## am-SiO2 with a surface OH concentration of 4.1 per nm², O atom (in a molecule with no bond to the surface; bonded to C; accepting 2 H bonds from O) of intact adsorbed butanal, coverage 0.69 per nm²
r2SCAN+rVV10 results
remark: one small patch, and a learned potential made the glass; the surface is metastable, as it has a lower form; at best metastable, as a reacted form is lower
interatomic distance between bonded O and C atoms: 1.22 Å
shortest H-bond length H···A (accepted from O): 1.80 Å
height h above the top non-H atom of the adsorbate-free slab: -0.3 Å